DFT results

Q: What does PBEsol give for the band of the rock of SiH3 bonded to Si (2 modes per cell) at the reacting site after the step SiH3CH3(g) → SiH3* + CH3* (at the two atoms of one dimer (bare Si and bare Si)) on Si(001)-(2×1) surface terminated with hydrogen except at the reaction site (2.4 nm² supercell) (remark: not checked against measurements; the product may have lower forms)?
A: The infrared intensity I_⊥ (per cell, field perpendicular to the surface plane) is 0.6 km/mol.

Task: estimate the PBEsol result for the band of the antisymmetric C-H stretch of CH3 bonded to C (2 modes per cell) at the reacting site before the step O-H* + O-Ru(EtCp)* → (O)2Ru* + EtCpH (earlier: Ru(EtCp)(dmpd) binds at O-H and loses dmpd as Hdmpd; dmpd = 2,4-dimethylpentadienyl) on a-SiO₂ with 4.1 surface OH sites per nm² (1.5 nm² supercell) (remark: not checked against measurements; one small patch, and a learned potential made the glass).
Answer: infrared intensity I_⊥ (per cell, field perpendicular to the surface plane) 0.1 km/mol